Calculated properties

With rev-vdW-DF2 with HSE06 band edges, we obtain for B on Al's site in Ga3AlP4 in P-43m (an ordered alloy, with the pure elements as reservoirs) (remark: not checked against measurements) an energy of defect formation with the Fermi level at the gap centre of 1.45 eV and an energetically most favorable charge state, Fermi level halfway between VBM and CBM of 0.00 e.
Calculations on a substitutional B impurity at the Al site in ordered AlSb0.5As0.5 in #115 (an ordered alloy, with the pure elements as reservoirs) with HSE06 hybrid DFT (remark: not checked against measurements) yield an energy of defect formation with the Fermi level at the gap centre of 2.16 eV, an energetically most favorable charge state, Fermi level halfway between VBM and CBM of 0.00 e and a formation energy E_f of the defect with charge 0 for a Fermi level at the top of the valence band of 2.16 eV.
Calculations on a substitutional Rh impurity at the Ge site in hexagonal GeO2 (with the pure elements as reservoirs) with HSE06 hybrid DFT (remark: a hybrid suits this metal reservoir poorly; not checked against measurements) yield an energy of defect formation with the Fermi level at the gap centre of 5.77 eV, an energetically most favorable charge state, Fermi level halfway between VBM and CBM of 0.00 e, a formation energy E_f of the defect with charge +2 for a Fermi level at the top of the valence band of 2.78 eV, a formation energy E_f of the defect with charge +1 for a Fermi level at the top of the valence band of 3.47 eV, a formation energy E_f of the defect with charge 0 for a Fermi level at the top of the valence band of 5.77 eV and a formation energy E_f of the defect with charge -1 for a Fermi level at the top of the valence band of 9.42 eV.
With r²SCAN+rVV10 with HSE06 band edges, we obtain for a substitutional Hf impurity at the Bi site in α-Bi2Te3 (with the pure elements as reservoirs) (remark: not checked against measurements) an energy of defect formation with the Fermi level at the gap centre of -1.72 eV and an energetically most favorable charge state, Fermi level halfway between VBM and CBM of 1 e.
Calculations on interstitial Pt in ordered In0.5Al0.5P in #115 (with the pure elements as reservoirs) with rev-vdW-DF2 with HSE06 band edges (remark: a lower state may be missing; not checked against measurements) yield an energy of defect formation with the Fermi level at the gap centre of 1.37 eV and an energetically most favorable charge state, Fermi level halfway between VBM and CBM of 0.00 e.
With r²SCAN with HSE06 band edges, we obtain for Be on La's site in hexagonal La2O3 in P-3m1 (with the pure elements as reservoirs) (remark: not checked against measurements) an energy of defect formation with the Fermi level at the gap centre of 4.16 eV and an energetically most favorable charge state, Fermi level halfway between VBM and CBM of -1 e.
Calculations on a substitutional Pb impurity at the Hf site in zircon-type HfSiO4 (with the pure elements as reservoirs) with HSE06 hybrid DFT (remark: a hybrid suits this metal reservoir poorly; not checked against measurements) yield an energy of defect formation with the Fermi level at the gap centre of 9.66 eV, an energetically most favorable charge state, Fermi level halfway between VBM and CBM of 0.00 e, a formation energy E_f of the defect with charge 0 for a Fermi level at the top of the valence band of 9.66 eV, a formation energy E_f of the defect with charge -1 for a Fermi level at the top of the valence band of 13.31 eV and a formation energy E_f of the defect with charge -2 for a Fermi level at the top of the valence band of 17.04 eV.
With r²SCAN+rVV10 with HSE06 band edges, we obtain for a substitutional Ni impurity at the Al site in ordered Ga0.5Al0.5Sb in #115 (an ordered alloy, with the pure elements as reservoirs) (remark: not checked against measurements) an energy of defect formation with the Fermi level at the gap centre of 1.55 eV and an energetically most favorable charge state, Fermi level halfway between VBM and CBM of -1 e.
With rev-vdW-DF2 with HSE06 band edges, we obtain for a substitutional Sc impurity at the Pb site in galena (PbS) (with the pure elements as reservoirs) (remark: not checked against measurements) an energy of defect formation with the Fermi level at the gap centre of -3.22 eV and an energetically most favorable charge state, Fermi level halfway between VBM and CBM of 1 e.
With r²SCAN with HSE06 band edges, we obtain for interstitial Au in MgZn7Se8 in F-43m (an ordered alloy, with the pure elements as reservoirs) (remark: a lower state may be missing; not checked against measurements) an energy of defect formation with the Fermi level at the gap centre of 1.90 eV and an energetically most favorable charge state, Fermi level halfway between VBM and CBM of 1 e.
With HSE06 hybrid DFT, we obtain for interstitial Pd in ordered Hf0.5Zr0.5O2 in #2 (an ordered alloy, with the pure elements as reservoirs) (remark: a lower state may be missing; a hybrid suits this metal reservoir poorly; not checked against measurements) an energy of defect formation with the Fermi level at the gap centre of 3.24 eV, an energetically most favorable charge state, Fermi level halfway between VBM and CBM of 2 e, a formation energy E_f of the defect with charge +3 for a Fermi level at the top of the valence band of -2.48 eV, a formation energy E_f of the defect with charge +2 for a Fermi level at the top of the valence band of -2.21 eV, a formation energy E_f of the defect with charge +1 for a Fermi level at the top of the valence band of 0.81 eV and a formation energy E_f of the defect with charge 0 for a Fermi level at the top of the valence band of 3.94 eV.
Calculations on interstitial Ni in luzonite Ga3AlAs4 in P-43m (an ordered alloy, with the pure elements as reservoirs) with HSE06 hybrid DFT (remark: a lower state may be missing; a hybrid suits this metal reservoir poorly; not checked against measurements) yield an energy of defect formation with the Fermi level at the gap centre of 1.28 eV, an energetically most favorable charge state, Fermi level halfway between VBM and CBM of 0.00 e, a formation energy E_f of the defect with charge +1 for a Fermi level at the top of the valence band of 0.54 eV and a formation energy E_f of the defect with charge 0 for a Fermi level at the top of the valence band of 1.28 eV.